{"compound": "bare (0001)-oriented cobalt surface", "system": "C atom (in C2H6Al; bonded to 3 H and Al; C-Al 1.95 Å) of the adsorbed product of the step AlHMe2 → AlMe2* + H*, coverage 1.19 per nm²", "method": "PBEsol ΔSCF on r2SCAN+rVV10 geometries", "remark": "not checked against measurements; the product may have lower forms", "core-level C 1s binding-energy shift (relative to C bonded to 3 H and Al in gaseous AlHMe2, after adding the adsorbate-free surface's work function) [eV]": -1.38}
{"compound": "single strontium atom on free-standing monolayer 1H-MoS2 with O in place of both S atoms of one column", "system": "at the transition state for passing through", "method": "r2SCAN+rVV10", "absolute out-of-plane displacement from the sheet mid-plane [Å]": 0.00, "QTAIM charge of Sr [e]": 1.29, "Hirshfeld magnetic moment of Sr [Bohr magnetons]": 0.00, "net magnetic moment (spin) [Bohr magnetons]": 0.0, "minimum Sr–O distance [Å]": 2.20, "minimum Sr–Mo distance [Å]": 2.39}
{"compound": "wurtzite GaN", "space_group": "P63mc, no. 186", "system": "Ni_Ga defect, charge -1, 2 unpaired electrons, no free-carrier scattering, 1e20 defects/cm³, 300 K, relaxation-time approximation", "method": "PBEsol (partly with r2SCAN force constants) + T-matrix and Boltzmann transport", "remark": "the same calculation in r2SCAN missed its lab check on dopants that give free carriers; the defect's scattering is probably a little low; leaves out scattering by the defect's spin or reorientation; from a small supercell, whose images affect the defect strongly; sensitive to a small gap between the defect's levels", "phonon frequency at 50% thermal conductivity accumulation [THz]": 2.5, "mean free path below which phonons carry 50% of the heat [nm]": 220}
{"compound": "gallium diffusion in the Cu lattice", "method": "r2SCAN meta-GGA", "remark": "this method missed its lab check", "migration energy of the substitutional gallium–copper vacancy complex [eV]": 0.83}
{"compound": "InGaZnO4 (amorphous)", "system": "Zn atom (bonded to 4 O; 3.24 Å from the defect) at an O vacancy with one H 3.4 Å away (charge -1; as H on metal; the missing O was bonded to 3 In and 1 Ga; the metals nearest to the vacant site are Ga at 1.5 Å, Zn at 1.9 Å, Ga at 2.2 Å, Zn at 3.2 Å and Ga at 3.3 Å)", "method": "r2SCAN meta-GGA", "remark": "not checked against measurements; a learned potential made the glass; metals trap two of the electrons, and in HSE06 such forms are almost never as stable as charge +1; without the cell's charged background, about 0.2 eV higher per unit of positive charge; with the core hole its sign may differ", "ΔE_B(Zn 1s, initial state) with respect to the pristine-film Zn average [eV]": 0.59, "Zn 1s BE shift (initial state only, same atom, defective minus pristine) [eV]": -0.15}
{"compound": "thermal ALD of CuAl on Al/Cu-terminated η2-CuAl(001) (axes b < c < a) from Cu(hfac)(cod), then Al(CH3)2Cl, then H2", "system": "doses: 10 Pa for 2 s then 100 Pa for 10 s then 100 Pa for 10 s, with 5 s purges, cod: 1,5-cyclooctadiene, hfac: hexafluoroacetylacetonate", "method": "a mean-field microkinetic model on r2SCAN+rVV10//rev-vdW-DF2 (worse than guessing on published processes)", "remark": "this model missed its lab check; the precursor already loosens a ligand as it lands; the model has no sink for the precursor's carbon, so any that stays limits growth; saturation is unsure, as dense layers rebuild the surface; no growth of CuAl, with solid Al2O3 favoured; that may be false, as this functional puts deposition too far uphill; not yet steady", "net number of Al atoms deposited per unit area per cycle at 200 °C [atoms/nm²]": 0.017, "net number of Cu atoms deposited per unit area per cycle at 200 °C [atoms/nm²]": 0.00}
{"compound": "zinc-blende ZnSe", "space_group": "F-43m", "system": "In on Zn's site, in its lowest form at each charge", "method": "HSE06 hybrid DFT", "remark": "not checked against measurements", "principal value of the isotropic elastic dipole tensor, P, for q = +1 and E_F = E_VBM (positive = expansive) [eV]": 5.5}
{"compound": "3C-CSi", "space_group": "F-43m, no. 216", "system": "B_C–B_Si, 3C polytype, charge +1, spin 1/2, about Cs symmetry, nucleus: Si with 3 C at 1.87 to 1.90 Å and 1 B at 1.93 Å, 1.93 Å from the atom with the most spin", "method": "PBEsol on HSE06 geometries", "remark": "probably depends on the cell's size", "spin-up minus spin-down electron count in the atom's Voronoi cell [electrons]": 0.004}